DFT results

r²SCAN gives a Ga atom (bonded to 4 O; 2.71 Å from the defect) at interstitial H (charge -1; as a hydroxyl; nearest metals Ga at 2.5 Å, Zn at 2.5 Å, Ga at 2.5 Å, Ga at 2.7 Å and Ga at 2.8 Å) in non-crystalline Ga-Zn oxide of metal composition Ga:Zn = 2:1 (remark: not checked against measurements; a learned potential made the glass; metals trap two of the electrons; without the cell's charged background, about 0.2 eV higher per unit of positive charge; with the core hole its sign may differ) an initial-state Ga 1s core-level binding energy shift relative to the Ga average in the defect-free film of -0.33 eV and an initial-state chemical shift of the Ga 1s XPS binding energy from the same atom's defect-free value of -0.26 eV.